DFT results

HSE06+D3 gives FeInIrS5 (C2/m) a V/N of 19.2 Å^3/atom. r²SCAN predicts that Ag2Ir2O5 (Cmcm) has a V/N of 12.4 Å^3/atom.